Simulation summary

r2SCAN on HSE06 geometries predicts that Ga on P's site in zinc-blende InP (F-43m) (charge +3, spin 1/2, about Cs symmetry, nucleus: P with 4 In at 2.54 to 2.56 Å, 7.23 Å from the atom with the most spin, mean of 2 alike) (remark: this charge is never the stable one; the isotropic part lacks core polarization) has an isotropic ³¹P hyperfine coupling a of 23.5 MHz and an axial ³¹P hyperfine coupling b (A∥ = a + 2b) of 6.32 MHz.
r2SCAN on HSE06 geometries gives a Ga monovacancy adjacent to substitutional Si on the Ga site in zinc blende gallium monophosphide (charge +1, spin 3/2, about Cs symmetry, nucleus: P with 1 Si at 2.26 Å and 2 Ga at 2.40 Å, 3.87 Å from the atom with the most spin) (remark: the ground state is unsure; the isotropic part lacks core polarization) an isotropic ³¹P hyperfine coupling a of 188 MHz and an axial ³¹P hyperfine coupling b (A∥ = a + 2b) of 28.1 MHz.